Simulation summary

Q: What does DFT (r2SCAN) give for Li substituting for Ni in Pt3NiCuAl3 in R3 (1 in 4)?
A: The average DOS within approximately ±0.4 eV of the Fermi level is 0.393 states/eV per atom.

Task: estimate the DFT (PBEsol) result for a (010)-oriented LaYCo2 surface in Amm2 (4.0 Å thin film).
Answer: spin polarisation in the vicinity of the Fermi level -30.39 % and largest local spin magnetic moment μ_spin 0.742 μ_B

Task: estimate the SevenNet-0 (machine-learned potential) result for FePd2Cu in P4/mmm (remark: doubtful: it relaxed to a cell whose proportions differ from the given one's by over 8%).
Answer: volume per atom 13.9 Å^3/atom

Task: estimate the r2SCANh result for carbon on the germanium site (site 3 of 5) in SnGe5Si8 in Imm2 (1 of 10 replaced).
Answer: calculated width of the largest electronic gap close to EF 0.823 eV and calculated HOMO-LUMO gap 0.823 eV

Q: What does hybrid DFT (HSE06) give for a neutral C interstitial in Ti4V2C3N3 in P3m1 (48-atom cell)?
A: The average DOS within approximately ±0.4 eV of the Fermi level is 0.303 states/eV per atom.

Q: What does DFT (PBEsol) give for a (100)-oriented Ta8W surface in I4/mmm (14.7 Å thin film)?
A: The surface energy per unit area is 2.78 J/m^2.

Task: estimate the DFT (r2SCAN) result for a neutral arsenic-site vacancy (6-fold site) in BaSrZnAs2 in Cmc21 (30-site supercell, all Δμ = 0 relative to the elemental phases).
Answer: ΔEf 3.35 eV

Task: estimate the DFT (PBEsol) result for tungsten on the palladium site in TiPd2 in I4/mmm (1 of 18 replaced).
Answer: substitutional energy 2.26 eV